Calculated properties

hydroxylated m-ZrO<sub>2</sub>(-111) with 4.5 bridging OH/nm², reaction O-H* + MoCl5 → O-MoCl4* + HCl at a full inhibitor layer of aniline (bound by aniline + OH* → C6H6N* + H2O; 2.3 per nm²), less one molecule per cell,, 1.33 nm² cell
functional: r2SCAN+rVV10
remark: not checked against measurements
reaction energy from the separated reactants to the adsorbed products: -2.87 eV
reaction energy from the separated reactants to the separated products: -2.27 eV

gas-phase dissociative electron attachment e⁻ + norbornadiene → C7H7 (SMILES C1=CC2C=C[C]1C2) + H⁻, parent molecule: bicyclo[2.2.1]hepta-2,5-diene
functional: PBE0-D3(BJ)//ωB97X-D3(BJ)
remark: not checked against measurements
thermochemical threshold E<sub>th</sub>(0 K): 3.91 eV

dissociation of gaseous CuCl(NH<sub>2</sub>) into CuCl and NH<sub>2</sub>
functional: r2SCAN-D4//ωB97X-D3(BJ)
remark: not checked against measurements; the double hybrid and the other functionals disagree
bond cleavage energy at 0 K: 2.81 eV

W [Im-3m], interstitial carbon atom at the 1/2⟨111⟩ screw dislocation, Burgers vector 1/2⟨111⟩, line along ⟨111⟩, one defect per 8.2 Å of line
functional: r2SCAN on PBEsol geometries
remark: this method missed its lab check
binding energy to the dislocation (positive = attractive): 1.65 eV

reaction TiCl4(g) + 7/2 [AlH(CH3)2]2(g) → TiAl2(s) + 4 Al(CH3)2Cl(g) + AlH2(CH3)(g) + 5 CH4(g)
functional: rev-vdW-DF2
remark: this method missed its lab check, putting depositions too far uphill
reaction energy without zero-point or thermal corrections: -1.48 eV
reaction free energy at 200 °C with each gas at 1 bar: -4.81 eV
reaction free energy at 300 °C with each gas at 1 bar: -5.53 eV
reaction free energy at 400 °C with each gas at 1 bar: -6.23 eV

the aqueous cleavage of the Si-O bond of Si(OSiH3)2F-OSiH3 (a cluster model of SiO2) by water (helped by H2PO4⁻), 3 further explicit waters, etchant at 1 mol/L, associative path
functional: ωB97M-V/SMD//B3LYP-D4
remark: this method missed its lab check; the change with temperature is unreliable
Δ‡G at 80 °C (greatest increase from the reactants or any preceding local minimum): 63.7 kJ mol⁻¹
log10 of the per-bond transition state theory rate in s⁻¹ at 80 °C in 1 M etchant: 3.4
Δ‡G at 160 °C (greatest increase from the reactants or any preceding local minimum): 80.1 kJ mol⁻¹
log10 of the per-bond transition state theory rate in s⁻¹ at 160 °C in 1 M etchant: 3.3

Cl-terminated Si(001)-(2×1), reaction SiCl2(g) + Cl* → SiCl3* (insertion in a surface bond) at a surface Ge atom next to Si, 2.36 nm² cell
functional: transition-state theory on HSE06-D3(BJ)//r2SCAN+rVV10
remark: not checked against measurements
log10 of the rate constant in s⁻¹ from the adsorbed state at 800 °C: 10.7
log10 of the rate constant in s⁻¹ from the adsorbed state at 1000 °C: 10.9

hydroxylated monoclinic HfO<sub>2</sub>(-111) surface (2.3 terminal OH/nm², 2.3 bridging OH/nm²), surface O atom (bonded to 3 Hf, and to Si of the adsorbate; 1.2 Å below the adsorbate-free surface's top heavy atom) beside intact adsorbed SiH4, coverage 0.76 per nm²
functional: PBEsol ΔSCF on r2SCAN+rVV10 geometries
remark: its lab check passed, but had no case like this
O 1s XPS binding energy referred to the vacuum level of the surface before adsorption and calibrated to a single measured peak: 536.21 eV
ΔBE(O 1s) vs. the substrate peak: 0.86 eV

Ti in place of Al at the 180° domain wall on (10-10) in wurtzite AlN, the zigzag inversion boundary IDB*, charge +1, one defect per 93 Å² of wall, wall moving held flat
functional: r2SCAN+rVV10
remark: not checked against measurements; uncorrected for its images' field, which can attract the wall
migration barrier for the domain-wall step through the defect, easier direction: 2.821 eV
barrier to the wall stepping through the defect in the less favorable direction: 2.854 eV
overall DW propagation barrier across the defect site (easier direction): 3.182 eV
overall DW propagation barrier across the defect site (harder direction): 3.226 eV

amorphous indium zinc oxide with an atomic In:Zn ratio of 1:5, Zn atom (bonded to 5 O; 3.74 Å from the defect) at an O vacancy holding one H (charge +1; as H on metal; the missing O was bonded to 4 Zn; nearest metals Zn at 1.8 Å, Zn at 1.8 Å, Zn at 2.4 Å, Zn at 2.9 Å and Zn at 3.1 Å)
functional: LAK on r2SCAN geometries
remark: such values missed their lab check; a learned potential made the glass
zinc-67 quadrupolar coupling C_Q: 16.0 MHz

magnesium- and hafnium-codoped wurtzite GaN, with 16.7% and 16.7% of cation sites occupied, respectively, (0001) film at -2% biaxial strain, one quasi-random Ga32Mg8Hf8N48 cell
functional: DFT (PBEsol)
remark: not checked against measurements
unit-cell edge length a: 3.217 Å
c-axis lattice parameter: 5.308 Å

gas-phase reaction e + Rh(O)H → RhO + H⁺ + 2e
functional: B2GP-PLYP-D3(BJ)//ωB97X-D3(BJ)
remark: not checked against measurements
thermochemical threshold E<sub>th</sub>(0 K): 16.05 eV

TaN [P-6m2], W solute, rich limits set by the pure elements or spontaneous vacancies, ignoring other compounds
functional: PBEsol on r2SCAN geometries
remark: the same calculation in r2SCAN missed its lab check
equilibrium activation energy for diffusion by the Ta vacancy mechanism, relative to its most stable site (Ta-rich limit): 7.34 eV
Q (V_Ta mechanism, equilibrium, N-rich, from the most stable site): 4.67 eV

reaction Pt(acac)* → Pt(CH3C(O)CHC(CH2)O)* + H* on Si-terminated PtSi(011) (axes b < a < c), acac: acetylacetonate
functional: r2SCAN+rVV10//rev-vdW-DF2
remark: the same calculation in rev-vdW-DF2 missed its lab check; the barrier may be too low, as DFT didn't follow the whole path
activation energy from the adsorbed reactant: 1.05 eV

amorphous gallium zinc oxide with an atomic Ga:Zn ratio of 1:1, O atom (bonded to 2 Ga and 1 Zn; 3.89 Å from the defect) at interstitial H (charge -1; as a hydroxyl; nearest metals Ga at 2.5 Å, Ga at 2.5 Å, Zn at 2.5 Å, Zn at 2.6 Å and Zn at 2.8 Å)
functional: r2SCAN meta-GGA
remark: such values missed their lab check; a learned potential made the glass; metals trap two of the electrons, and in HSE06 such forms are almost never as stable as charge +1; the sign means little, as η is near 1
electric quadrupole coupling constant C_Q of the O-17 nucleus: 4.99 MHz
asymmetry parameter of the nuclear quadrupole interaction: 0.96

substitutional Na on the Cu site in amorphous Cu<sub>50</sub>Ta<sub>50</sub>, mean over sites
functional: RPBE on r2SCAN geometries
remark: not checked against measurements; a learned potential made the glass; only 2 sites gave a value
E<sub>sub</sub> (vs. bulk Na and bulk Cu): 2.58 eV

CH<sub>3</sub>CC adsorbate on NbSi<sub>2</sub>(10-12), Si-terminated
functional: optB88-vdW//rev-vdW-DF2
remark: the same calculation in rev-vdW-DF2 missed its lab check
E<sub>f</sub> (vs. CH<sub>4</sub>(g), H<sub>2</sub>(g)): 2.55 eV

C<sub>2</sub>H<sub>2</sub>* → CHC* + H* on Si-terminated TiSi(210) (b < c < a)
functional: optB88-vdW//rev-vdW-DF2
remark: not checked against measurements
ΔE<sub>r</sub> (each adsorbed species calculated separately): 0.61 eV

the gas-phase ion-pair formation e⁻ + Ta(NtBu)Br3 → Ta(NtBu)Br2⁺ + Br⁻ + e⁻
functional: r2SCAN-D4//ωB97X-D3(BJ)
remark: not checked against measurements
thermochemical threshold E<sub>th</sub>(0 K): 8.50 eV

AlN(0001) surface terminated by NH<sub>2</sub> on three quarters of the top Al and by NH<sub>3</sub> on the remaining quarter, trichloro(cyclopentadienyl)hafnium adsorbed, 1.00 nm² cell, gas at 10 Pa
functional: transition-state theory on optB88-vdW//r2SCAN+rVV10
remark: not checked against measurements; the polar slab has an unscreened field
base-10 logarithm of the equilibrium fractional coverage of the intact adsorbate at 250 °C, without reactions: -7.2

Ti<sub>2</sub>N [P4<sub>2</sub>/mnm], Ru atom occupying a Ti lattice site, rich limits set by the pure elements or spontaneous vacancies, ignoring other compounds
functional: RPBE on r2SCAN geometries
remark: not checked against measurements
solution energy of Ru under Ti-rich conditions, relative to bulk Ru: 1.84 eV
solution energy of Ru under N-rich conditions, relative to bulk Ru: 0.07 eV

clean wurtzite ZnO(10-10) surface, reaction Zn* + HCOOH(g) → Zn(HCOO)* + H* (on O) at a top Zn atom (originally bonded to 3 O), 1.34 nm² cell
functional: HSE06-D3(BJ)//r2SCAN+rVV10
remark: not checked against measurements
reaction energy of the ligand's uptake: -2.33 eV

polar orthorhombic (Pca21) ZrO2 with Ce on 12.5% of the cation sites, with the dopants clustered on neighbouring sites, stress-free, Zr28Ce4O64 cell, uniform polarization reversal with oxygen crossing the cation planes, through Pbcm
functional: DFT (PBEsol)
remark: not checked against measurements
barrier height for polarization switching: 137.0 meV per formula unit
total energy change on polarization reversal with the dopant configuration frozen: 0.0 meV per formula unit
spontaneous polarization P<sub>s</sub> (half the switched charge along c): 71.5 μC/cm²

bare Pt(111) slab, H2O adsorbed on a full inhibitor layer of (dimethylamino)trimethylsilane (bound by SiMe3(NMe2) → SiC5H14N* + ½ H2; 1.8 per nm²), 1.67 nm² cell, gas at 10 Pa
functional: transition-state theory on optB88-vdW//r2SCAN+rVV10
remark: r2SCAN+rVV10 missed its lab check on layers' densities and losses
base-10 logarithm of the equilibrium fractional coverage of the intact adsorbate at 250 °C, without reactions: -7.6

SiCl3CH3 adsorbed on Si-terminated ZrSi2(021) (axes c < a < b)
functional: r2SCAN+rVV10//rev-vdW-DF2
remark: the same calculation in rev-vdW-DF2 missed its lab check
E<sub>ads</sub> (negative if bound): -0.42 eV
formation energy with CH<sub>4</sub>(g), SiH<sub>4</sub>(g), HCl(g) and H<sub>2</sub>(g) as reference species: -2.91 eV

model 2 of the SiO<sub>2</sub>/Si<sub>3</sub>N<sub>4</sub> interface, Si dangling bond (backed by three N) (charge +1; 2.0 Å into the amorphous Si3N4 from the interface; nearest its centre are Si at 0.0 Å, N at 1.7 Å and N at 1.7 Å) in a stack
functional: PBEsol on HSE06 geometries
remark: atoms' shifts narrowly missed their lab check; one small model of the interface
change in initial-state N 1s binding energy caused by the defect at one atom 3.4 Å from its centre: 0.89 eV
defect-induced ΔE<sub>B</sub>(N 1s) (initial state, averaged over 2 atoms 3.5 Å from the defect center): 0.58 eV
change in initial-state O 1s binding energy caused by the defect at one atom 3.6 Å from its centre: 0.84 eV

L12 ScPd3 [Pm-3m], r2SCAN structure
functional: DFT (PBEsol)
ρλ at constant λ: 11.4 ×10⁻¹⁶ Ω m²

amorphous MoO3 with 4.1 OH per nm² (a model of molybdenum's native oxide), reaction MoCl5 → MoCl4* + Cl* at a full inhibitor layer of butanethiol (bound by BuSH + OH* → C4H9S* + H2O; 4.1 per nm²), less one molecule per cell,, 1.46 nm² cell, gas at 10 Pa
functional: transition-state theory on optB88-vdW//r2SCAN+rVV10
remark: not checked against measurements; a product has no bond to the surface, and might desorb; a structure isn't fully relaxed; a surface atom is drawn up, over an unknown barrier; from a constrained structure, not a true saddle; may be too low, as electrons probably enter the slab's coarsely sampled conduction band; one patch of a glass that a learned potential made; the product can fall back, so it assumes a further step that takes 1 s; with estimated vibrations
base-10 logarithm of the per-site net rate in s⁻¹ at 250 °C, assuming no competing reactions: 2.0
base-10 logarithm of the per-site net rate in s⁻¹ at 400 °C, assuming no competing reactions: -0.8
base-10 logarithm of the per-site net rate in s⁻¹ at 550 °C, assuming no competing reactions: -3.2

Al(CH3CH(CH2)CH3)3Cl adsorbed on Al/Ni-terminated NiAl(110)
functional: r2SCAN+rVV10//rev-vdW-DF2
remark: the same calculation in rev-vdW-DF2 missed its lab check
E<sub>f</sub> (vs. Al(s), CH<sub>4</sub>(g), HCl(g), H<sub>2</sub>(g)): 6.41 eV

AlMeCl2 adsorbed on bare RuAl(110), coverage 1.00 per nm², intact
functional: rev-vdW-DF2
remark: at best metastable, as a reacted form is lower in r2SCAN+rVV10
shortest Al(adsorbate)-Ru(surface) bond length: 2.69 Å

V<sub>2</sub>N [P-31m], H<sub>i</sub> migration, at the highest saddle for diffusion in three dimensions, H next to 4 V and 3 N
functional: r2SCAN meta-GGA
q<sub>Bader</sub>(H): -0.51 e
H Bader volume: 3.6 Å3

W_Ga point defect close to the interface of amorphous HfO<sub>2</sub> on amorphous InGa<sub>3</sub>Zn<sub>2</sub>O<sub>8</sub>, 1.5 Å into the amorphous InGa3Zn2O8 from interface 1
functional: HISS
remark: one site in one model; one charge is only metastable; the glass itself may hold the carrier; includes a wider rearrangement of the stack; the same calculation in HSE06 missed its lab check
thermodynamic charge-state transition energy (+2/0) measured from the valence band top of amorphous InGa<sub>3</sub>Zn<sub>2</sub>O<sub>8</sub>: 4.60 eV